First-principles data

At the ωB97M-V//r2SCAN+rVV10 level, the etch step *Hf + *OH + HF(g) + H2O(g) → *Hf-F + H2O(g) + H2O(g) (HF turning OH into H2O, with H2O as the proton's relay) on hydroxylated monoclinic HfO2(-111) (2.3 terminal OH nm⁻², 2.3 bridging OH nm⁻²) (1.31 nm² cell) (remark: not checked against measurements; a better way to the gas may need less) shows a ΔE_des for both gaseous products of 2.49 eV.
At the rev-vdW-DF2//r2SCAN+rVV10 level, the etch step (*O)SnF3 + HF(g) + H2O(g) → *OH + H2O(g) + SnF4(g) (HF breaking the last Sn-O back bond, with H2O as the proton's relay; once the site has reacted with 2 HF; Sn in place of the reacting Si atom; the site also has a dative bond to *OH) on low-cristobalite SiO2(101) carrying 4.9 single silanol (≡Si–OH) sites per nm² (1.63 nm² cell) (remark: not checked against measurements; a better way to the gas may need less; other bonds change too) shows a product desorption energy (total for both gas molecules) of 1.99 eV.